Calculated properties

Task: estimate the r²SCAN+rVV10//rev-vdW-DF2 result for CO loss from RhH(CO)₄* to give RhH(CO)₃* and CO* on Rh(111) with a pre-existing adlayer of 7.9 CO per nm² (1.01 nm² surface supercell) (remark: the same calculation in rev-vdW-DF2 missed its lab check on clean surfaces' barriers; the saddle has no imaginary mode on a rigid slab; the slab's lower magnetic state isn't used).
Answer: saddle-point energy with respect to the gaseous reactant -3.28 eV and coverage-induced shift of the transition-state energy from its clean-surface value, both relative to the gas phase 0.87 eV

Task: estimate the LAK on r²SCAN geometries result for a Ga atom (bonded to 4 O; 2.43 Å from the defect) at interstitial H (charge +1; as a hydroxyl; nearest metals Ga at 2.2 Å, Ga at 2.4 Å, Zn at 2.5 Å, In at 3.0 Å and In at 3.0 Å) in amorphous In-Ga-Zn oxide (In:Ga:Zn = 3:2:1) (remark: such values missed their lab check; a learned potential made the glass).
Answer: C_Q (e²qQ/h) of ⁷¹Ga 14.2 MHz

Task: estimate the PBEsol on HSE06 geometries result for the complex formed by a substitutional nitrogen impurity at the oxygen site and a substitutional sodium impurity at the magnesium site (N_O–Na_Mg) in magnesium oxide (charge -1, spin 1/2, about C4v symmetry, nucleus: Na with 5 O at 2.19 to 2.22 Å and 1 N at 2.21 Å, part of the defect, 2.21 Å from the atom with the most spin).
Answer: e²qQ/h for ²³Na 1.24 MHz and Voronoi spin population of the atom 0.031 electrons

Q: What does r²SCAN molecular dynamics give for a knocked-on silicon atom in silica (alpha-quartz phase, 4 bonds to oxygen, simulation cell of 180 atoms at 0 K, initial velocity roughly 3° from [0001] and 42° from head-on to a bonded neighbour, O atom 4.3 Å forward along that line and 0.9 Å off it, one run with recoil energy 46.9 eV)?
A: The distance of the primary knock-on atom (PKA) from its initial position at 3.77 fs is 0.65 Å, the distance of the primary knock-on atom (PKA) from its initial position at 5.08 fs is 0.85 Å, the distance of the primary knock-on atom (PKA) from its initial position at 7.19 fs is 1.16 Å, the distance of the primary knock-on atom (PKA) from its initial position at 11.07 fs is 1.69 Å, the distance of the primary knock-on atom (PKA) from its initial position at 16.87 fs is 2.44 Å and the distance of the primary knock-on atom (PKA) from its initial position at 24.18 fs is 3.29 Å.

Q: What does r²SCAN+rVV10 give for a W atom (bonded to 6 F, and to N and Ta of the surface) of intact adsorbed WF6 on structurally distorted (100)-oriented cubic TaN with a bare surface (adsorbed at an areal density of 0.65/nm²) (remark: the thin slab distorts; the surface is metastable, as it has a lower form; a lower magnetic state wasn't used; a bond of the surface opens)?
A: The shortest W–F bond length is 1.91 Å, the length of the longest tungsten–fluorine bond is 2.16 Å, the d(W–N_surf) is 2.20 Å, the d(W–Ta_surf) is 2.56 Å and the vertical distance above the highest heavy atom of the adsorbate-free surface is 1.6 Å.

Q: What does RPBE//r²SCAN+rVV10 give for the removal of one surface atom as CBr(g) on diamond(100)-(2×1), with one H on each dimer atom, after replacing 7.9 H per nm² by Br (surface unit cell of 1.01 nm²) (remark: not checked against measurements; an upper bound)?
A: The removal energy at the easiest site found, with any ligands taken from the surface is 7.51 eV.

Task: estimate the LDA result for polar orthorhombic (Pca21) ZrO2 with In on 6.25% of the cation sites and compensating vacancies on 1.56% of the O sites (clamped to the polar phase's (001) plane at +2% biaxial strain, in its own lowest orientation, one quasi-random Zr30In2O63 cell) (remark: not checked against measurements).
Answer: relative energy with respect to the ferroelectric Pca2_1 film -11.7 meV per formula unit

Task: estimate the G0W0@ωB97X-D3(BJ)//ωB97X-D3(BJ) result for gaseous AlMe(Me-amd) (name: (N,N'-dimethylacetamidinato)(methyl)aluminium) (remark: not checked against measurements).
Answer: binding energy of occupied level 1 counted down from the HOMO, degenerate levels counted once 6.3 eV, binding energy of occupied level 2 counted down from the HOMO, degenerate levels counted once 8.4 eV, binding energy of occupied level 3 counted down from the HOMO, degenerate levels counted once 9.6 eV, binding energy of occupied level 4 counted down from the HOMO, degenerate levels counted once 9.9 eV, binding energy of occupied level 5 counted down from the HOMO, degenerate levels counted once 11.6 eV and binding energy of occupied level 6 counted down from the HOMO, degenerate levels counted once 12.1 eV

Task: estimate the HSE06 on r²SCAN geometries result for an O atom (bonded to 3 In and 1 Zn; 3.89 Å from the defect) at interstitial H (charge -1; as a hydroxyl; nearest metals Zn at 2.4 Å, In at 2.5 Å, Zn at 2.8 Å, Zn at 2.8 Å and Zn at 2.9 Å) in amorphous In-Zn-O with In:Zn = 2:1 (remark: such values missed their lab check; a learned potential made the glass; it may ionize in a larger cell; metals trap two of the electrons, and in HSE06 such forms are almost never as stable as charge +1; includes a lasting rearrangement of the glass; the sign means little, as η is near 1).
Answer: ¹⁷O quadrupole coupling constant (C_Q) 1.90 MHz

Task: estimate the r²SCAN + transition-state theory result for an O vacancy in amorphous In-Ga-Zn oxide (In:Ga:Zn = 1:1:2) (mean over sites) (remark: a learned potential made the glass; not checked against measurements; leaves out hops that are too fast for the theory, which lowers the mean).
Answer: log10 rate constant (s⁻¹) at 400 °C for the lowest-barrier vacancy migration step, q = +2 8.1

Task: estimate the rev-vdW-DF2 on r²SCAN+rVV10 geometries result for one Ta atom on free-standing monolayer 1T-SnS2 with one S vacancy in the upper face (remark: the same calculation in r2SCAN+rVV10 missed its lab check; may not be converged; at its deepest site the atom has taken the place of one Sn, which it pushed off).
Answer: adsorption energy at the most stable site, relative to the isolated atom (positive = bound) 9.49 eV and energy of the lowest-energy site referenced to the adatom on the pristine sheet -2.07 eV

Task: estimate the r2SCAN result for an O atom (bonded to 3 In and 1 Zn; 3.42 Å from the defect) at an O vacancy (charge +2; the missing O was bonded to 1 In, 2 Ga and 1 Zn; nearest metals Zn at 2.2 Å, Ga at 2.3 Å, Ga at 2.4 Å, In at 2.5 Å and Zn at 3.4 Å) in non-crystalline In–Ga–Zn oxide with [In]:[Ga]:[Zn] = 3:1:2 (remark: not checked against measurements; a learned potential made the glass; without the cell's charged background, about 0.2 eV higher per unit of positive charge; with the core hole its sign may differ).
Answer: initial-state O 1s core-level shift (CLS) from the mean O binding energy in the defect-free film 0.20 eV and O 1s binding energy shift without final-state effects, relative to the same atom in the absence of the defect 0.20 eV

Q: What does LAK on r²SCAN geometries give for a Ga atom (bonded to 4 O; to 5 O without the defect; 2.30 Å from the defect) at an O vacancy (charge 0; the missing O was bonded to 1 In, 2 Ga and 1 Zn; nearest metals In at 1.6 Å, Ga at 1.7 Å, Ga at 2.3 Å, Zn at 2.8 Å and Ga at 3.4 Å) in amorphous In-Ga-Zn oxide (In:Ga:Zn = 2:3:1) (remark: such values missed their lab check; a learned potential made the glass)?
A: The C_Q (e²qQ/h) of ⁷¹Ga is -17.0 MHz.

Task: estimate the RPBE on r²SCAN geometries result for Rh migration by the vacancy mechanism in Ni3Si in Pm-3m (on Ni's site, paired with a vacancy of Ni, rich limits set by the pure elements or spontaneous vacancies, ignoring other compounds) (remark: the same calculation in r2SCAN missed its lab check; an upper bound; diffusion in real samples may be far faster).
Answer: Ni-rich activation energy for diffusion via equilibrium vacancies 2.38 eV and Si-rich activation energy for diffusion via equilibrium vacancies 1.82 eV

Q: What does r2SCAN give for a freestanding (111) thin film (t = 1.24 nm) of cubic nickel disilicide in No. 225 (conduction along [101̄] at 300 K, partitioned by atomic-sphere projection weights, slab of 12 atomic layers cleaved to leave Si 0.78 Å above the underlying Ni plane on each face, ordered array of 8 N adatoms per nm² on the upper face) (remark: the adsorbed layer is unstable against desorbing as molecules)?
A: The fraction of the ballistic conductance carried by the adsorbed N atoms is 11.7 %, the ballistic conductance projected onto layer 1 from the top (Si), normalised to the total is 4.5 %, the ballistic conductance projected onto layer 2 from the top (Ni), normalised to the total is 16.1 %, the ballistic conductance projected onto layer 3 from the top (Si), normalised to the total is 3.9 %, the ballistic conductance projected onto layer 4 from the top (Si), normalised to the total is 3.2 % and the ballistic conductance projected onto layer 5 from the top (Ni), normalised to the total is 10.4 %.

Task: estimate the r²SCAN ΔSCF result for an In atom (with a share of the trapped electrons; neighbours O at 2.20, 2.27, 2.37 and 2.40 Å; nearest metal Ga at 3.19 Å; 1.95 Å from the defect) at an O vacancy (charge 0; the missing O was bonded to 2 In and 2 Ga; nearest metals In at 2.0 Å, Ga at 2.0 Å, Ga at 2.4 Å, In at 2.9 Å and In at 3.4 Å) in amorphous In-Ga-O with In:Ga = 1:1 (remark: not checked against measurements; a learned potential made the glass).
Answer: XPS chemical shift ΔE_b of the In 3d level relative to its mean in the defect-free film -0.54 eV

Q: What does ωB97X-D3(BJ) give for the vapor-phase conversion of SiHI₂CH₂CH₃ and Zn(C₂H₅)₂ into SiI₂(CH₂CH₃)₂ and ZnH(C₂H₅) by exchange of ligands?
A: The ΔS_r(T = 298 K, P = 1 bar) is -24.2 J/(mol K) and the ZPE correction to ΔH_rxn is -1.7 kJ mol⁻¹.

Q: What does optB88-vdW//rev-vdW-DF2 give for the elementary step NH₃* → NH₂* + H* on the Ru(0001) surface precovered by 3.1 Me-amd nm⁻² (1.59 nm² cell, Me-amd: N,N'-dimethylacetamidinate) (remark: not checked against measurements)?
A: The surface reaction energy ΔE, each adsorbate in its own cell is -0.47 eV.

Task: estimate the r²SCAN+rVV10 on rev-vdW-DF2 geometries result for an ordered monolayer of the alcohol C8H18O (R-OH → RO* + H*, R = octyl, H* on a surface anion) on bare rutile SnO2(110) (2.33 molecules per nm², 1 per cell) (remark: not checked against measurements; sensitive to the slab's thickness).
Answer: monolayer formation energy per molecule from the uncoated substrate and the vapor (negative values favorable) -2.64 eV

Task: estimate the r²SCAN molecular dynamics result for the recoil ejection of HfF5 from the surface of reconstructed bare monoclinic HfO₂(001) with O then replaced by 2 F at 8.5 per nm² (collective outward surface-normal recoil of 9.425 eV on HfF₅ with its co-shared ligands, 1 Hf-O, 1 Hf-F and 5 F-Hf substrate bonds, Hf 1.57 Å below the highest atom, 1.06 nm² cell, 0 K, one trajectory, ejecta = kicked atoms and ligands that came along, less those that separated) (remark: may be off, as the trajectory didn't conserve energy well).
Answer: restoring force on the departing fragment at 23.04 fs 5.67 eV/Å, restoring force on the departing fragment at 47.04 fs 3.90 eV/Å, restoring force on the departing fragment at 77.04 fs 2.98 eV/Å, restoring force on the departing fragment at 112.64 fs 3.06 eV/Å, restoring force on the departing fragment at 169.64 fs 2.06 eV/Å and restoring force on the departing fragment at 253.64 fs -1.17 eV/Å

Task: estimate the HSE06 result for Al on Hf's site next to Ta on Hf's site in HfZrO4 in Pc (an ordered alloy, in its lowest form at each charge) (remark: the supercell may bias an open shell's anisotropy; not checked against measurements).
Answer: minimum eigenvalue of the elastic dipole tensor P(q = +1), electron chemical potential at the VBM (positive for a defect that expands the host) -12.5 eV, intermediate principal value of the elastic dipole tensor (positive = expansive) for charge state +1, Fermi level at the VBM -9.3 eV and P_max(q = +1, E_F = E_VBM), largest eigenvalue of the elastic dipole tensor (positive = expansion) -2.6 eV

Task: estimate the HSE06 ΔSCF on r²SCAN geometries result for an In atom (with a share of the trapped electrons; neighbours O at 2.15, 2.17, 2.25 and 2.30 Å; nearest metal Ga at 2.76 Å; 2.13 Å from the defect) at an O vacancy with one H 3.9 Å away (charge -1; as H on metal; the missing O was bonded to 2 Ga and 1 Zn; the metals nearest to the vacant site are Ga at 1.3 Å, Ga at 2.1 Å, In at 2.1 Å, Ga at 3.3 Å and Ga at 3.4 Å) in non-crystalline In–Ga–Zn oxide with [In]:[Ga]:[Zn] = 1:2:1 (remark: not checked against measurements; a learned potential made the glass; metals trap two of the electrons, and in HSE06 such forms are almost never as stable as charge +1; without the cell's charged background, about 0.2 eV higher per unit of positive charge).
Answer: XPS chemical shift ΔE_b of the In 3d level relative to its mean in the defect-free film -0.40 eV

Task: estimate the all-electron r²SCAN ΔSCF on r²SCAN+rVV10 geometries result for a C atom (bonded to 3 H and Al; one of 3 alike) of gaseous trimethylaluminium (AlMe3) (free gas-phase molecule) (remark: its lab check passed, but lacked some of these elements).
Answer: ΔBE(C 1s) vs. gas-phase CH₄ (reference C bonded to 4 H) -1.40 eV

Q: What does r²SCAN with a full core hole give for an O atom (neighbours Zn at 1.87 Å (which has 4 O), Zn at 1.97 Å (4 O), Zn at 2.03 Å (4 O), In at 2.23 Å (5 O); 3.72 Å from the defect) at an O vacancy (charge +2; the missing O was bonded to 1 In and 3 Zn; nearest metals Zn at 2.0 Å, Zn at 2.0 Å, In at 2.4 Å, Zn at 2.5 Å and Zn at 2.9 Å) in amorphous In-Ga-Zn oxide (In:Ga:Zn = 1:3:6) (1 eV broadening, energy scale calibrated to ZnO's measured peak) (remark: such values missed their lab check; a learned potential made the glass)?
A: The onset energy of the oxygen K-edge NEXAFS spectrum at the 0.25 Mb level is 531.75 eV, the centroid energy of the O K-edge absorption spectrum between 528 and 548 eV is 538.66 eV, the X-ray absorption peak energy E_p (O K edge, 1st of 4 peaks) is 533.9 eV, the photon energy of O K-edge absorption peak 2 of 4 is 535.9 eV, the O K-edge XANES peak position (peak 3 of 4) is 537.7 eV and the photon energy of the 4th of 4 absorption maxima at the oxygen K edge is 543.2 eV.

Task: estimate the r²SCAN + T-matrix result for Fe on Si's site in 4H-SiC in P63mc (4H polytype, hexagonal (h) Si site, charge +2, 2 unpaired electrons) (remark: not checked against measurements; the defect's scattering is probably a little low; a charged defect's resonance can depend on the cell's size; leaves out scattering by the defect's spin or reorientation).
Answer: lowest phonon resonance frequency (sharp or broad resonance) in the scattering phase shifts 7.1 THz

Q: What does r2SCAN give for an O atom (of a hydroxyl; neighbours Ga at 1.88 Å (which has 4 O), Zn at 1.98 Å (4 O); H at 1.037 Å; 1.04 Å from the defect) at interstitial H (charge +1; as a hydroxyl; nearest metals Ga at 2.3 Å, Zn at 2.4 Å, Ga at 2.4 Å, Ga at 2.6 Å and Zn at 2.7 Å) in amorphous Ga-Zn oxide (Ga:Zn = 1:2) (remark: such values missed their lab check; a learned potential made the glass)?
A: The ¹⁷O quadrupole coupling constant (C_Q) is 5.30 MHz and the EFG asymmetry parameter η is 0.03.

Task: estimate the DD-PBE0 on r²SCAN geometries result for amorphous ZrO₂ with one added Ge atom (charge state q = +4, electron chemical potential at midgap, average over the cells' most stable sites) (remark: not checked against measurements; a learned potential made the glass).
Answer: solution energy relative to a free Ge atom -4.72 eV

Q: What does optB88-vdW//rev-vdW-DF2 give for the splitting of surface-bound N₂H₄ into surface-bound NH₂NH and H on the iridium (111) surface already carrying 1.2 ethylcyclopentadienyl ligands per square nanometer (1.61 nm² surface supercell) (remark: not checked against measurements)?
A: The surface reaction energy ΔE, each adsorbate in its own cell is 0.00 eV.

Task: estimate the rev-vdW-DF2//r²SCAN+rVV10 result for the ligand transfer F* + SiHCl(CH3)2 → H* + SiFCl(CH3)2, which hands H to a top Al atom (originally bonded to 5 F) on (011̄2) surface of α-AlF₃ at its pentacoordinate site (surface unit cell of 1.92 nm²) (remark: not checked against measurements).
Answer: adsorption energy before reaction (negative if bound) -0.93 eV, ΔE_rxn (separated reactants → separated products) 0.77 eV and reaction energy with products still adsorbed, relative to the separated reactants 0.96 eV

Task: estimate the HSE06 on r²SCAN geometries result for a Zn atom (bonded to 4 O; 3.61 Å from the defect) at interstitial H (charge -1; as H on metal; nearest metals In at 1.9 Å, In at 1.9 Å, In at 3.2 Å, In at 3.2 Å and In at 3.5 Å) in amorphous In-Zn oxide (In:Zn = 5:1) (remark: such values missed their lab check; a learned potential made the glass; usually not the lowest form at this charge; includes a lasting rearrangement of the glass; the sign means little, as η is near 1).
Answer: C_Q (e²qQ/h) of ⁶⁷Zn -17.4 MHz

Task: estimate the RPBE//r²SCAN+rVV10 result for the reaction H2O → OH* + H* (dissociative adsorption) on bare silicon (100) surface with p(2×2) buckled dimers (1.18 nm² surface cell) (remark: not checked against measurements; the path was followed in a higher electronic state).
Answer: reaction energy ΔE (separated reactants → product) -1.83 eV

Q: What does r2SCAN give for a silicon vacancy near the interface between SiO₂ and Si₀.₇₅Ge₀.₂₅(110) strained to the Si lattice (distance into Si₀.₇₅Ge₀.₂₅ from interface 2: 0.8 Å, first coordination shell of 1 O and 3 Si) (remark: one site in one model; one charge is only metastable; includes a wider rearrangement of the stack; not converged with the cell's size; the same calculation in HSE06 missed its lab check)?
A: The energy of the 0/-1 transition level relative to the valence-band edge of Si₀.₇₅Ge₀.₂₅ is 0.64 eV and the energy of the -1/-2 transition level relative to the valence-band edge of Si₀.₇₅Ge₀.₂₅ is 1.20 eV.